Simulation summary

| compound | symmetry | theory | remark | spin polarisation of a current along its best direction [%] | largest altermagnetic splitting [eV] | mean altermagnetic splitting [eV] |
|---|---|---|---|---|---|---|
| OV | P63/mmc | r²SCAN | not an altermagnet | 0.00 | 0.00 | 0.000 |
| MgMo3O6 | Pc | r²SCAN+U | not an altermagnet | 0.00 | 0.00 | 0.000 |
| Mn2CoGeN | P4/mmm | r²SCAN | not an altermagnet | 0.00 | 0.00 | 0.000 |
| O2V | F-43m | r²SCAN+U | not an altermagnet | 0.00 | 0.00 | 0.000 |